amorphous InGaZnO₄ quenched at 3 K/ps, O atom (bonded to 2 In, 1 Ga and 1 Zn; 2.96 Å from the defect) at an O vacancy (charge +2; the missing O was bonded to 1 In, 1 Ga and 2 Zn; nearest metals Zn at 2.1 Å, Zn at 2.2 Å, Ga at 2.2 Å, In at 2.3 Å and Ga at 2.9 Å) | r²SCAN (remark: such values missed their lab check; a learned potential made the glass) | ¹⁷O NMR quadrupolar coupling parameter C_Q: -2.18 MHz | quadrupolar asymmetry: 0.32